Computed values

DFT-r2SCAN predicts that Ca4CdSe5 (R3m) has a total magnetic moment per atom of 0.0 μB per atom.
DFT-HSE06 gives BaW2O6 (Cmcm, no. 63) a calculated VBM–CBM gap of 0.0 eV.
DFT-r2SCAN gives Mn6AlSi (C2/m, no. 12) (wavelength: 633, thickness: 10) a mean absorption cross section per unit volume of a small sphere in water at wavelengths from 400 to 700 nm of 13.6 μm² per μm³, a mean absorption cross section per unit volume of a small sphere in water at wavelengths from 700 to 1350 nm of 4.22 μm² per μm³ and a mean imaginary relative permittivity ε″ due to interband transitions in the 800–2500 nm range of 39.8.
r2SCAN+U gives CuNiV4O12 (C2, no. 5) a modulus of rigidity of 35 GPa and an elastic modulus of 90 GPa.
DFT-r2SCAN predicts that MgBeSi2As4 (I-4, no. 82) has a highest principal lattice thermal conductivity (LTC) at 300 K from an r2SCAN phonon BTE calculation of 30.67 W/(m K).
Boltzmann equation in r2SCAN, with Ca's mass set to 137.3 gives CaPo (Fm-3m, no. 225) (temperature: 300, grain: 50, mass of: Ca, mass: 137.3) a directionally averaged κ_L at 300 K from the r2SCAN phonon BTE with one element's mass altered of 6.25 W/(m K), a phonon thermal conductivity κ_ph in the highest-κ direction at 300 K, from the Boltzmann equation with r2SCAN and a modified mass for one element of 6.25 W/(m K), a lattice thermal conductivity along the least conductive direction at 300 K (BTE, r2SCAN, one element's atomic mass modified) of 6.25 W/(m K), a lattice thermal conductivity anisotropy κ_max/κ_min at 300 K with one element's mass changed (BTE, r2SCAN) of 1.00, a r2SCAN BTE isotope-pure κ_ph at T = 300 K, averaged over directions, with one element assigned a different mass of 6.31 W/(m K) and a r²SCAN BTE mode-averaged phonon linewidth normalized by frequency at 300 K with mass substitution on one element of 1.25 %.
DFT-r2SCAN gives BiNiO(AsO4) (P-1, no. 2) a highest magnetic moment on any atom of 1.66 μB, a magnetisation μ_0M of 0.00 T and an energy gain of the FM state over the most stable alternative spin configuration of -7 meV per magnetic atom.
r2SCAN+rVV10 predicts that Ta3NbV4O20 (Pm, no. 6) has a formation energy from the elements of -2.8 eV atom⁻¹.